Computed values

[r2SCAN+rVV10] C₁₆H₁₂Ca₃N₂O₁₆ (#2): number of 1s electrons per hydrogen atom in filled states = 0.5, centroid of the occupied H 1s PDOS (E_VBM = 0) = -5.86 eV
[DFT-r2SCAN] Cu1 Nb1 Pt1 Ru1 (#47): number of 4d electrons per niobium atom in filled states = 4.1, centroid of the occupied Nb 4d PDOS (EF = 0) = -3.71 eV, number of 4d electrons per ruthenium atom in filled states = 7.4, centroid of the occupied Ru 4d PDOS (EF = 0) = -2.82 eV, number of 5d electrons per platinum atom in filled states = 8.9, centroid of the occupied Pt 5d PDOS (EF = 0) = -4.27 eV
[DFT-r2SCAN] Ge1 Rh3 Y2 (#194): number of 4p electrons per germanium atom in filled states = 2.7, centroid of the occupied Ge 4p PDOS (EF = 0) = -3.83 eV
[DFT-r2SCAN] Nb2 Ta3 Ti1 (#65): number of 3d electrons per titanium atom in filled states = 2.8, centroid of the occupied Ti 3d PDOS (EF = 0) = -1.25 eV, number of 5d electrons per tantalum atom in filled states = 4.0, centroid of the occupied Ta 5d PDOS (EF = 0) = -1.66 eV, number of 4d electrons per niobium atom in filled states = 4.4, centroid of the occupied Nb 4d PDOS (EF = 0) = -1.70 eV
[DFT-r2SCAN] Mn1 P2 Rh1 Sr1 (#119): number of 3d electrons per manganese atom in filled states = 5.8, centroid of the occupied Mn 3d PDOS (EF = 0) = -2.88 eV, number of 4d electrons per rhodium atom in filled states = 8.4, centroid of the occupied Rh 4d PDOS (EF = 0) = -3.45 eV, number of 3p electrons per phosphorus atom in filled states = 4.0, centroid of the occupied P 3p PDOS (EF = 0) = -4.04 eV
[DFT-r2SCAN] Ag1 Al1 (#59): number of 4d electrons per silver atom in filled states = 9.7, centroid of the occupied Ag 4d PDOS (EF = 0) = -5.98 eV, number of 3p electrons per aluminum atom in filled states = 2.4, centroid of the occupied Al 3p PDOS (EF = 0) = -4.21 eV
[r2SCAN+U] Cd1 Cl6 In1 Pu1 (#163): number of 5f electrons per plutonium atom in filled states = 5.2, centroid of the occupied Pu 5f PDOS (E_VBM = 0) = -0.58 eV, number of 3p electrons per chlorine atom in filled states = 5.5, centroid of the occupied Cl 3p PDOS (E_VBM = 0) = -2.74 eV
[DFT-r2SCAN] Cu2 Mg1 (#227): number of 3d electrons per copper atom in filled states = 9.8, centroid of the occupied Cu 3d PDOS (EF = 0) = -3.18 eV
[DFT-r2SCAN] K2 N6 Re2 Th1 (#12): number of 3p electrons per potassium atom in filled states = 6.0, centroid of the occupied K 3p PDOS (E_VBM = 0) = -12.88 eV, number of 6d electrons per thorium atom in filled states = 1.5, centroid of the occupied Th 6d PDOS (E_VBM = 0) = -2.95 eV, number of 5f electrons per thorium atom in filled states = 0.6, centroid of the occupied Th 5f PDOS (E_VBM = 0) = -1.69 eV
[DFT-r2SCAN] La3 Rh1 Sn3 (#12): number of 5d electrons per lanthanum atom in filled states = 2.1, centroid of the occupied La 5d PDOS (EF = 0) = -1.84 eV, number of 4f electrons per lanthanum atom in filled states = 0.1, centroid of the occupied La 4f PDOS (EF = 0) = -1.43 eV, number of 4d electrons per rhodium atom in filled states = 8.4, centroid of the occupied Rh 4d PDOS (EF = 0) = -2.12 eV
[r2SCAN+U] Ce1 O6 Sb1 V1 (#163): number of 5s electrons per antimony atom in filled states = 0.7, centroid of the occupied Sb 5s PDOS (E_VBM = 0) = -9.25 eV, number of 5p electrons per antimony atom in filled states = 1.0, centroid of the occupied Sb 5p PDOS (E_VBM = 0) = -6.23 eV, number of 2p electrons per oxygen atom in filled states = 4.9, centroid of the occupied O 2p PDOS (E_VBM = 0) = -3.99 eV
[DFT-r2SCAN] MgSiO3 (Pbca): number of 3p electrons per silicon atom in filled states = 0.9, centroid of the occupied Si 3p PDOS (E_VBM = 0) = -4.39 eV, number of 2p electrons per oxygen atom in filled states = 5.3, centroid of the occupied O 2p PDOS (E_VBM = 0) = -2.59 eV
[DFT-r2SCAN] Ge1 Pt1 (#194): number of 5d electrons per platinum atom in filled states = 8.9, centroid of the occupied Pt 5d PDOS (EF = 0) = -4.21 eV, number of 4s electrons per germanium atom in filled states = 1.5, centroid of the occupied Ge 4s PDOS (EF = 0) = -9.19 eV, number of 4p electrons per germanium atom in filled states = 2.6, centroid of the occupied Ge 4p PDOS (EF = 0) = -4.31 eV
[r2SCAN+rVV10] CaCuScTe3 (Pnma): number of 3d electrons per copper atom in filled states = 9.8, centroid of the occupied Cu 3d PDOS (E_VBM = 0) = -2.68 eV, number of 3d electrons per scandium atom in filled states = 1.7, centroid of the occupied Sc 3d PDOS (E_VBM = 0) = -2.75 eV, number of 5s electrons per tellurium atom in filled states = 1.8, centroid of the occupied Te 5s PDOS (E_VBM = 0) = -11.48 eV
[DFT-r2SCAN] Er1 Ga6 (#125): number of 5d electrons per erbium atom in filled states = 2.2, centroid of the occupied Er 5d PDOS (EF = 0) = -2.67 eV, number of 4s electrons per gallium atom in filled states = 1.0, centroid of the occupied Ga 4s PDOS (EF = 0) = -6.51 eV, number of 4p electrons per gallium atom in filled states = 2.0, centroid of the occupied Ga 4p PDOS (EF = 0) = -3.94 eV
[DFT-r2SCAN] V6Ga2C (I4/mmm): number of 2p electrons per carbon atom in filled states = 3.4, centroid of the occupied C 2p PDOS (EF = 0) = -4.31 eV